Simulation summary

We ran PET-MAD-S 1.6 (machine-learned potential) on ordered Sn0.25Si0.75 (P3m1, No. 156) (+2.4% strain applied along the [1-100] axis) and found that its lowest optical phonon at the zone centre (negative if imaginary) is 81.54 cm⁻¹.

When Ti2CN (Pmmn, No. 59) (+0.8% strain applied along the [010] axis) is calculated with DFT (PBEsol), the volume is 10 Å³/atom.

We ran DFT (PBEsol) on RuNiAl2 (P4/mmm, No. 123) (-1.5% strain applied along the [100] axis) and found that its computed band gap is 0.0 eV.

We ran DFT (PBE) on Ti7IrSi8 (Pm, No. 6) (+1% isotropic strain within the (001) plane) and found that its computed band gap is 0.0 eV.

When CaSrZr2O6 (Pmm2) is calculated with DFT (PBE) (remark: doubtful), the hole mass (harmonic mean over directions) is 1.819 m_e.

When TiAl (P4/nmm) (-0.5% uniaxial strain along [100]) is calculated with r2SCAN meta-GGA, the lattice constant c is 8.169 Å, the density is 3.816 g/cm³, the mean distance to the nearest neighbour is 2.817 Å, the shortest distance from Al to its first shell of neighbours is 2.817 Å, the longest distance from Al to its first shell of neighbours is 2.839 Å and the mean transverse strain is 0.129 %. Experiment gives unstrained TiAl (P4/mmm) a density of 3.8 g/cm³ (given as specific gravity).

We ran DFT (PBE) on a sheet of YGe2SbS5 (remark: doubtful) and found that its ionization energy is 5.6 eV.

We ran SevenNet-0 (machine-learned potential) on Co2PtPd (Pmmm, No. 47) and found that its volume is 13 Å³/atom.

When CsGeI2Br (Pmmm) (-1% biaxial strain in the (001) plane) is calculated with DFT (PBEsol), the lattice constant a is 4.293 Å, the lattice constant b is 5.362 Å, the lattice constant c is 8.026 Å, the density is 4.848 g/cm³, the mean distance to the nearest neighbour is 3.058 Å and the shortest distance from Cs to its first shell of neighbours is 3.935 Å.

We ran DFT (PBEsol) on YSc2InN4 (I-4m2) and found that its hole mass (harmonic mean over directions) is 0.392 m_e.

When ordered Ga0.5Al0.5N (P3m1, No. 156) (-1.5% isotropic strain within the (0001) plane) is calculated with DFT (PBE), the hole mass (harmonic mean over directions) is 0.689 m_e, the energy relative to the unstrained cell is 7.062 meV/atom and the mean in-plane stress, positive in tension is -6.766 GPa.

We ran DFT (PBEsol) on HfTi2VO8 (P2, No. 3) (+0.8% isotropic strain within the (010) plane) and found that its lattice constant a is 4.647 Å, its lattice constant b is 5.467 Å, its lattice constant c is 4.996 Å, its density is 5.931 g/cm³, its mean distance to the nearest neighbour is 1.883 Å and its shortest distance from Ti to its first shell of neighbours is 1.865 Å.

We ran PET-OMat-S (machine-learned potential) on AuAg2Cd (P3m1) and found that its shear modulus (Hill average) is 21.49 GPa, its Young's modulus (Hill average) is 59.55 GPa, its elastic constant C11 is 106.6 GPa, its elastic constant C12 is 75.94 GPa, its elastic constant C13 is 69.69 GPa and its elastic constant C33 is 137.6 GPa.

When KCu4Se3 (P4/mmm, No. 123) is calculated with DFT (PBEsol), the volume is 19 Å³/atom.

When ZrSiC2 (P6_3mc, No. 186) (-1.2% isotropic strain within the (0001) plane) is calculated with DFT (PBEsol), the mean electron mass is 0.44 m_e.

When HgZnS2 (P63mc) (at 4.5 GPa) is calculated with DFT (PBE), the hole mass (harmonic mean over directions) is 0.208 m_e.